Calculated properties

harmonic transition-state theory on RPBE//rev-vdW-DF2 run on the reaction Al(iPr-amd)Cl* → Al(iPr-amd)* + Cl* on Al-terminated Ni2Al3(10-11), iPr-amd: N,N'-diisopropylacetamidinate finished: decadic logarithm of the forward rate coefficient in s⁻¹ at 200 °C = 7.3, decadic logarithm of the forward rate coefficient in s⁻¹ at 300 °C = 8.5, decadic logarithm of the forward rate coefficient in s⁻¹ at 400 °C = 9.3, log10 of the reverse rate constant in s⁻¹ at 300 °C, per site at unit coverages = 9.5
rev-vdW-DF2 run on N2H4* dissociation to 2 NH2* on Mo(110) with 2.3 ethylcyclopentadienyl (EtCp) per nm², 1.75 nm² surface supercell finished: N–N distance at the transition state (breaking bond) = 1.77 angstrom, magnitude of the imaginary frequency at the transition state in the rigid-slab approximation = 583 cm^-1, net Bader charge on the adsorbate in the activated complex = -0.20 e, zero-point energy contribution to the forward activation barrier = -0.08 eV
PBEsol on HSE06 geometries run on HfO2 (space group No. 29), La_Hf, charge +1, spin 1, about C1 symmetry, nucleus: La with 8 O at 2.28 to 3.03 Å, part of the defect, 4.7 Å from the atom with the most spin (remark: a lower, rearranged state exists; the defect's images may have set the spin's place; the electron may be partly the host's own; the isotropic part lacks core polarization) finished: ¹³⁹La Fermi contact hyperfine coupling = 39.5 MHz, ¹³⁹La dipolar hyperfine term A_dip (A∥ = A_iso + 2A_dip) = 23.6 MHz
r²SCAN+rVV10 run on one Cs atom on free-standing monolayer 1T-ZrS2 with one S vacancy in the upper face, where it lands from below (remark: the spin state depends on the k-mesh) finished: Hirshfeld atomic spin moment, Cs = 0.00 μ_B, total spin magnetic moment = 1 μ_B